Calculated properties

Within r2SCAN+U, manganese chromate (MnCrO4) (Cmcm, #63) (temp. 300 K) is found to have a phonon frequency below which 50% of the heat is carried for a grain size of 100 nm of 90 cm-1 and a phonon frequency below which 90% of the heat is carried for a grain size of 100 nm of 190 cm-1. the sodium calcium ruthenium oxide NaCa3RuO6 (R-3c, #167) (temp. 600 K) was studied in DFT (r2SCAN), where its phonon frequency below which 50% of the heat is carried for a grain size of 100 nm equals 90 cm-1 and its phonon frequency below which 90% of the heat is carried for a grain size of 100 nm equals 310 cm-1. B2Eu3O6 (C2/c, #15) (temp. 600 K) was studied in DFT (r2SCAN), where its phonon frequency below which 50% of the heat is carried for a grain size of 100 nm equals 50 cm-1 and its phonon frequency below which 90% of the heat is carried for a grain size of 100 nm equals 139 cm-1. Within r2SCAN+rVV10, the calcium magnesium selenide Ca4MgSe5 (R-3m, #166) (temp. 600 K) is found to have a phonon frequency below which 50% of the heat is carried for a grain size of 100 nm of 93 cm-1 and a phonon frequency below which 90% of the heat is carried for a grain size of 100 nm of 143 cm-1.